Computed values

K2Mo2O7 (P-1) | r2SCAN meta-GGA | hole mass 17° off [1−1−1] 6.3 m_0 | hole mass 18° off [110] 36 m_0 | hole mass 11° off [1−11] 42 m_0